Computed values

Compound; System; Theory; Remark; Result
unmodified gold (111); ordered monolayer of the phosphonic acid C6H6F9O3P (R-PO(OH)2 → RPO3H* + ½ H2, R = 1H,1H,2H,2H-perfluorohexyl); BEEF-vdW on rev-vdW-DF2 geometries; "this kind of calculation missed its lab check; without the herringbone reconstruction"; packing density with the lowest energy per molecule among 2.29, 2.75 and 3.43 2.75 molecules/nm²
bare NiAl(110); ordered monolayer of the thiol C2H6S (R-SH → RS* + ½ H2, R = ethyl); optB88-vdW on rev-vdW-DF2 geometries; this kind of calculation missed its lab check; surface coverage giving the lowest energy per molecule, out of 3.46 and 4.33 3.46 molecules/nm²